crystal  space group  system  theory  remark  result
tetragonal InNiPt<sub>2</sub>  P4/mmm, No. 123  -  DFT-r2SCAN  -  magnetic moment 0.21 μB/atom
monoclinic In<sub>2</sub>KCs<sub>2</sub>I<sub>5</sub>  C2/m, No. 12  -  PET-MAD-S 1.6 (machine-learned potential)  -  bulk modulus 10 GPa
tetragonal NiFe<sub>2</sub>Mn<sub>2</sub>  I4mm, No. 107  +0.5% uniaxial strain parallel to [001]  DFT-r2SCAN  -  lowest optical phonon at the zone centre (negative if imaginary) 103.0 cm⁻¹
tetragonal Fe<sub>2</sub>CaS<sub>4</sub>  I4/m, No. 87  -  DFT-PBEsol  doubtful: the gap is so narrow that the bands may be crossed or inverted  calculated band gap 0.07 eV